Within rSCAN, orthorhombic Au$_2$Cu$_2$Cd$_2$Pd (space group Pmm2, no. 25) (1 + 1 superlattice) is found to have a density of states within about 0.4 eV of the Fermi energy of 0.299 states/eV per atom.